DFT results

With DFT (LDA), we obtain for ordered InTe$_{0.25}$Se$_{0.25}$S$_{0.5}$ in R3m a calculated band gap of 0.1 eV.
With HSE06@PBE, we obtain for elpasolite dipotassium sodium hexafluoroaluminate (under biaxial strain of -2.25% in the (111) plane) a calculated band gap of 9.6 eV.